First-principles data

ZnSbAs (P3m1, trigonal) was studied in HSE06, where its bulk modulus equals 57 GPa.